Computed values

| compound | symmetry | experiment | functional | remark | ΔE_f [eV/atom] |
|---|---|---|---|---|---|
| monoclinic GaIn3P3Sb | Cm, monoclinic | - | LDA | doubtful: it includes the strain energy of another functional's geometry | -0.15 |
| monoclinic Cd4MgTe2S3 | Cm, monoclinic | - | LDA | doubtful: it includes the strain energy of another functional's geometry | -0.64 |
| hexagonal VSTe | P-6m2, hexagonal | - | HSE06+D3(BJ) | - | -0.73 |
| orthorhombic RbCsIBr | Imm2, orthorhombic | - | PET-MAD-S 1.6 (machine-learned potential) | - | -1.97 |
| monoclinic Cu2AgPt | P2/m, monoclinic | - | LDA | - | 0.03 |
| KAlO2 | Pna21 | KAlO2 (Pbca): formation enthalpy = -1141 kJ/mol (298 K) | MACE-MPA-0+D3(BJ) (machine-learned potential) | - | -2.78 |
| rhombohedral HgCs4P2 | R-3m, rhombohedral | - | PBEsol | - | -0.38 |
| BeCdGe2Bi4 | I-4 | - | PET-OMat-S (machine-learned potential) | - | 0.23 |
| SnTi2O | Cmmm | - | LDA | - | -1.44 |
| hexagonal Ga3ZnTi3Ge2 | P-62m, hexagonal | - | MACE-MPA-0 (machine-learned potential) | - | -0.28 |
| monoclinic In2B2O4SeS | Cm, monoclinic | - | r2SCAN+D3(BJ) | doubtful: it includes the strain energy of another functional's geometry | -1.76 |
| Na2CdSbH | P4/mmm | - | vdW-DF2 | - | -0.24 |
| monoclinic CrTa5 | C2/m, monoclinic | - | PET-OMat-S (machine-learned potential) | - | 0.03 |
| rhombohedral As4Se3 | R-3m, rhombohedral | - | r2SCAN | doubtful: it includes the strain energy of another functional's geometry | -0.05 |
| Ba2Sr2InGa3Al4 | I4mm | - | SG4 | - | -0.38 |
| LiCd2InSe4 | I-42m | - | AM05 | - | -0.72 |
| monoclinic SnCu2MgSSe3 | Cm, monoclinic | - | r2SCAN | - | -0.65 |
| CoBiS4 | C2/m | - | LDA | doubtful: it includes the strain energy of another functional's geometry | -0.28 |
| tetragonal InLaMgSr | P4mm, tetragonal | - | PET-MAD-S 1.6 (machine-learned potential) | - | -0.35 |
| Zr4AuInN2 | P-6m2 | - | HSE06 | - | -1.18 |
| trigonal Ga3InAs3Sb | P3m1, trigonal | - | HSE06 | - | -0.34 |
| rhombohedral MoNaCl6 | R-3, rhombohedral | - | r2SCAN | - | -1.28 |
| CaTi2Se5 | C2 | - | r2SCAN+rVV10 | doubtful: it includes the strain energy of another functional's geometry | -1.33 |
| tetragonal AlCuMg | I4mm, tetragonal | - | HSE06 | - | -0.09 |